Simulation summary

With r2SCAN-D4//ωB97X-D3(BJ), we obtain for the gas-phase dissociative electron attachment e⁻ + Zr(NMe2)2(OH) → Zr(NMe2)2⁻ + OH (remark: not checked against measurements) an Eth (thermochemical, 0 K) of 5.20 eV. Calculations on an O atom (bonded to 2 In, 1 Ga and 1 Zn; 3.87 Å from the defect) at interstitial H (charge +1; as a hydroxyl; nearest metals Zn at 2.5 Å, In at 2.6 Å, Ga at 3.0 Å, In at 3.0 Å and In at 3.2 Å) in amorphous InGaZnO4 with HSE06 on r2SCAN geometries (remark: such values missed their lab check; a learned potential made the glass; includes a lasting rearrangement of the glass) yield a ¹⁷O quadrupole coupling constant (C_Q) of -3.17 MHz.